Calculated properties

Formula	Space group	Case	Functional	Remark	Surface energy [J/m2]
(100) MgIrGe surface	P4/nmm, tetragonal	t$_{film}$ = 10.2 Å	BLYP	doubtful: it includes the strain energy of another functional's geometry	0.80